| compound | symmetry | system | method | wavenumber of the lowest-lying optical phonon at the Brillouin zone centre (negative if imaginary) [cm-1] |
|---|---|---|---|---|
| PbGeSi<sub>10</sub> | Cm | - | MACE-MPA-0 (machine-learned potential) | 54.11 |
| Ir2ZnB2 | I4/mmm, #139 | (001)-plane biaxial strain: -3.6%, cell clamped out of plane | DFT (PBE) | 140.7 |
| ScGa<sub>3</sub>O<sub>6</sub> (scandium gallium oxide) | Cm | - | MACE-MPA-0 (machine-learned potential) | 79.01 |
| V<sub>2</sub>N (divanadium nitride) | P-3m1 | using the Ta<sub>2</sub>N cell parameters | DFT (PBE) | 182.0 |